Calculated properties

| compound | symmetry | method | result |
|---|---|---|---|
| Tl5BrCl4 | R-3m, No. 166 | HSE06 | theoretical direct band gap 2.91 eV; theoretical SOC-corrected band gap 2.69 eV; theoretical smallest direct gap including spin–orbit coupling (SOC) 2.69 eV |
| Rb2Na2CmO4 | C2/m, No. 12 | HSE06 | theoretical direct band gap 1.66 eV; theoretical SOC-corrected band gap 1.67 eV |
| Sb2O2(CO3) | Cm | HSE06 | theoretical direct band gap 3.90 eV; theoretical SOC-corrected band gap 3.59 eV; theoretical smallest direct gap including spin–orbit coupling (SOC) 3.90 eV |
| Ba2Gd(BO3)2Cl | P21/m, No. 11 | HSE06 | theoretical direct band gap 5.84 eV |